crystal  space group  case  method  average volume per atom [Å3/atom]
Ba₆Sr₂MgCa₃  Imm2, orthorhombic  under uniaxial strain of +1.5% in the [100] direction  r2SCAN meta-GGA  53.0
Cu2SiO4  I-42d  +0.8% biaxial strain in the (001) plane  r2SCAN meta-GGA  11.2
Sc₂PdAu  P4/mmm, tetragonal  -  vdW-DF-cx  18.3
CdAl4As4Se  R3m  -  PET-OMat-S (machine-learned potential)  24.6